Calculations on a shorted capacitor of polar (Pca21) HfO2 (001) between W(110) electrodes (8 cation planes thick, bcc W strained to fit the film, abrupt single-domain model, polarization counted from cubic fluorite, with 1/2 O removed and 1/2 N added for each outermost cation at its top interface, polarized toward the top interface) with r2SCAN+rVV10 (remark: not checked against measurements; includes any change in the interface's reconstruction) yield an energy change from the stoichiometric interface (relative to O2 and N2 at 0 K, uncorrected) of 2.22 eV per O replaced.
With LDA on r2SCAN+rVV10 geometries, we obtain for a ferroelectric Pca2_1 Hf0.5Zr0.5O2(001) film sandwiched between Ti-terminated TiN(111) electrodes under short-circuit conditions (8 cation planes thick, ordered alloy, rock-salt TiN strained to fit the film, abrupt single-domain model, polarization counted from cubic fluorite, with 1/2 O removed and 1/2 F added for each outermost cation at its top interface, polarized toward the top interface) (remark: not checked against measurements; the reference film became distorted at an interface; includes any change in the interface's reconstruction) an energy change from the stoichiometric interface (relative to O2 and F2 at 0 K, uncorrected) of 0.90 eV per O replaced.
With PBEsol on r2SCAN+rVV10 geometries, we obtain for the short-circuited W(110)/Pca2_1-ZrO2(001)/W(110) heterostructure (film of 8 cation layers, bcc W adopting the film's in-plane lattice, abrupt interfaces, one polarization domain, polarization with cubic fluorite as the zero, top-interface outermost cations each with 1/2 O less and 1/2 F more, P oriented toward the top interface) (remark: not checked against measurements; includes any change in the interface's reconstruction) an energy change from the stoichiometric interface (relative to O2 and F2 at 0 K, uncorrected) of 0.34 eV per O replaced.
Calculations on a shorted capacitor of polar (Pca21) ZrO2 (001) between Ti-ended TiN(111) electrodes (8 cation planes thick, rock-salt TiN strained to fit the film, abrupt single-domain model, polarization counted from cubic fluorite, with 1/2 O removed and 1/2 F added for each outermost cation at its top interface, polarized away from the top interface) with PBEsol on r2SCAN+rVV10 geometries (remark: not checked against measurements; includes any change in the interface's reconstruction) yield an energy change from the stoichiometric interface (relative to O2 and F2 at 0 K, uncorrected) of 0.93 eV per O replaced.